r2SCAN run on TaV3Mo8 (space group Cmmm) finished: resistivity times mean free path along worst axis = 12.6 ×10⁻¹⁶ Ω m²
r2SCAN run on WCo2RuP4 (space group P-6m2) finished: field gradient Vzz (Ru) = -3.54 ×10²¹ V/m², field gradient's asymmetry (Ru) = 0.00, quadrupole coupling size (Ru) = 39.3 MHz, highest NQR line (Ru) = 11.8 MHz